DFT results

formula & space group & case & method & result \\
\hline
hexagonal CsLaTe2 & P6_3/mmc, No. 194 & bismuth at the tellurium position (BiTe), 6.25% Bi doping & DFT (r2SCAN) & a-axis length 4.757 Å; c-axis lattice parameter 17.96 Å; ⟨d⟩ from the doped site to its 3 NNs 3.346 Å; atomic volume change ΔΩ/Ω0 0.362 % \\
monoclinic Co2Ni2IrAl5 & C2/m, No. 12 & - & DFT (r2SCAN) & DOS within ~0.4 eV of EF 0.459 states/eV per atom; ΔH_mix relative to Co2Ni3Al5 (C2/m) and Co2Ir3Al5 (C2/m) 4.126 meV atom⁻¹ \\
rhombohedral Ir2CoAl4 & R-3m, No. 166 & - & DFT (PBEsol) & E_f -0.73 eV atom⁻¹ \\
cubic Fe3Ge & Fm-3m, No. 225 & bismuth at the germanium position (BiGe), 1 out of 8 & DFT (PBEsol) & ΔE_sub 2.81 eV \\
L12 titanium trialuminide & - & ruthenium at the titanium position (RuTi), 25% Ru doping & DFT-LDA & DOS within ~0.4 eV of EF 0.529 states/eV per atom \\
monoclinic TiSn3S4Se4 & C2, No. 5 & - & DFT-LDA & computed energy gap between occupied and unoccupied states 0.049 eV \\
Hf3Zr2S8Te2 & Cm & sheet, 2 layers & r²SCAN+D3(BJ) & cleaving energy 0.31 J/m2 \\
hexagonal CaPd2Ga3 & P6/mmm, No. 191 & - & hybrid DFT (HSE06) & DOS within ~0.4 eV of EF 0.355 states/eV per atom \\